Task: estimate the AM05 result for CoVSi in No. 216 (+3% axial strain along [001] at fixed cross-section).
Answer: calculated band gap Eg 0.47 eV

Task: estimate the r2SCAN+SOC result for Nb3Se4 in No. 176.
Answer: mean density of states in a window of roughly ±0.4 eV centred on EF 0.419 states/eV per atom

Task: estimate the PBE+U result for AlFeBa2O5 in No. 74.
Answer: formation energy per atom -2.84 eV/atom

Task: estimate the PBE+D3(BJ) result for ordered Ge0.2Si0.8C in No. 8 (pressurized to 12 GPa).
Answer: calculated minimum vertical band gap 1.961 eV

Q: What does r2SCAN+SOC give for W2MoN3 in No. 139?
A: The average volume per atom is 10.3 Å3/atom.

Experiment gives Ag2O (P-3m1) a = 3.072, c = 4.941 Å (CdI2 type (C6), high-pressure phase). Experiment gives Ag2O (cubic, Pn-3m) a density of 7.2 g/cm³ (298 K).
Task: estimate the PBE result for hexagonal Ag2O in No. 164.
Answer: unit cell dimension a 3.199 Å, cell parameter along the c axis 4.988 Å, mass per unit volume 8.706 g cm⁻³, average nearest-neighbor distance ⟨dNN⟩ 2.342 Å, shortest Ag–X distance (X in the first shell) 2.342 Å and distance from Ag to its farthest first-shell neighbor 2.342 Å

Task: estimate the SevenNet-0 (machine-learned potential) result for NbSn2LaO6 in No. 123.
Answer: average volume per atom 16.4 Å3/atom

In the lab, unstrained SiO2 (phase not stated) shows an electronic permittivity of 2.3 (from n squared).
Q: What does PBE+D2 give for stishovite (SiO2) (+3% axial strain along [100] at fixed cross-section)?
A: The mean high-frequency relative permittivity is 3.483.